DFT results

* InSiTe$_3$, Ga-on-In substitution ($\mathrm{Ga_{In}}$) in a sheet, substitution level 1/6: DFT-PBEsol substitution energy 0.30 eV
* triclinic AgC$_2$N$_2$H$_4$S (P$\bar{1}$, #2), Zn-on-Ag substitution ($\mathrm{Zn_{Ag}}$), substitution level 1/6: WC (remark: doubtful: it includes the strain energy of another functional's geometry) substitution energy 0.72 eV
* β-KSiH$_3$, Ga-on-Si substitution ($\mathrm{Ga_{Si}}$), substitution level 1/8: PET-OMat-S (machine-learned potential) substitution energy 0.60 eV
* orthorhombic Zr$_4$BN$_2$ (Cmcm, #63), F-on-N substitution ($\mathrm{F_{N}}$), substitution level 1/12: DFT (LDA) (remark: doubtful: it includes the strain energy of another functional's geometry) substitution energy 0.58 eV